First-principles data

Formula  Space group  Case  Theory  Remark  Result
wurtzite aluminum nitride  -  Be–Mg complex (Be_Al–Mg_Al), charge -1, spin 1/2, about Cs symmetry, nucleus: N with 3 Al at 1.84 to 1.87 Å and 1 Mg at 2.01 Å, 3.38 Å from the atom with the most spin, mean of 2 alike  r2SCAN on HSE06 geometries  in a test radical the isotropic part was over 25% off the all-electron value  isotropic ¹⁴N hfcc 2.11 MHz; axial part b of the ¹⁴N hyperfine interaction (A∥ = a_iso + 2b) 1.73 MHz
hexagonal gallium(III) nitride  -  Li–Si complex (Li_Ga–Si_Ga), charge 0, spin 1/2, about Cs symmetry, nucleus: N with 4 Ga at 1.95 Å, 3.0 Å from the atom with the most spin  r2SCAN on HSE06 geometries  in a test radical the isotropic part was over 25% off the all-electron value  isotropic ¹⁴N hfcc 4.54 MHz; axial part b of the ¹⁴N hyperfine interaction (A∥ = a_iso + 2b) 2.80 MHz
c-boron nitride  -  C–O complex (C_B–O_N), charge -1, spin 1/2, about Cs symmetry, nucleus: N with 4 B at 1.54 to 1.59 Å, 2.42 Å from the atom with the most spin  r2SCAN on HSE06 geometries  in a test radical the isotropic part was over 25% off the all-electron value  isotropic ¹⁴N hfcc 6.22 MHz; axial part b of the ¹⁴N hyperfine interaction (A∥ = a_iso + 2b) 0.89 MHz
beta-silicon nitride  P63/m, hexagonal  Si-site Tc (Tc_Si), charge +2, spin 1/2, about Cs symmetry, nucleus: N with 2 Si at 1.78 to 1.81 Å and 1 Tc at 1.82 Å, 1.82 Å from the atom with the most spin, mean of 2 alike  HSE06 hybrid DFT  -  isotropic ¹⁴N hfcc -3.97 MHz; axial part b of the ¹⁴N hyperfine interaction (A∥ = a_iso + 2b) 1.98 MHz; C_Q(¹⁴N) 0.85 MHz; EFG asymmetry parameter η 0.40; ∫(ρ↑ − ρ↓) dV over the atom's Voronoi cell 0.005 electrons; s contribution to the site's PAW-sphere spin magnetisation -0.002 electrons